Simulation summary

## Rh6SnSb in Fm-3m, As substituting for Sn, 1 in 4
PBEsol results
density of states within about 0.4 eV of the Fermi level: 0.915 states/eV per atom

## Hf6Nb6Sn3Si in R-3
MACE-MPA-0 (machine-learned potential) results
formation energy: -0.3 eV/atom

## Cd3S2Se in Immm, Va(Cd)× defect (site 1 of 2), 30-site supercell, all Δμ = 0 relative to the elemental phases
HSE06 results
remark: doubtful: it includes the strain energy of another functional's geometry
formation energy: 3.3 eV

## (0001)-oriented NpCl3 surface in P63/m, 4.2 Å thin film
r2SCAN results
magnetic moment: 1.0 μB/atom